compound  symmetry  system  functional  result  lab value
Cd₅HgS₃TeSe₂  Cm  -0.8% (001) biaxial strain  r²SCAN  calculated smallest direct gap 0.597 eV  -
Rb₃SbF₆  R3  +2% (0001) biaxial strain  GGA-PBEsol  calculated smallest direct gap 4.378 eV  -
LiTlTiF6  P312  -  rSCAN  calculated smallest direct gap 4.078 eV  -
MgSnS₂  P4/nmm  -  N12-SX  calculated smallest direct gap 1.421 eV; median energy of the optical transitions 4.432 eV  -
HfSn₃O₈  P2  3 GPa  r²SCAN  calculated smallest direct gap 3.253 eV  -
C₃H₅P₃O₈  Cmc2₁  -  HSE06+D3(BJ)  calculated smallest direct gap 6.938 eV; hole mass (harmonic mean over directions) 2.559 m_e  -
GeSe₂  I4̄2d  +2.4% (001) biaxial strain  evGW@r2SCAN  calculated smallest direct gap 3.549 eV  unstrained GeSe2 (P21/c): band gap = 2.5 eV (crystalline)
Na₂La₂SbCl₅  I4/mmm  1 GPa  HSE06+D3(BJ)  calculated smallest direct gap 0.328 eV  -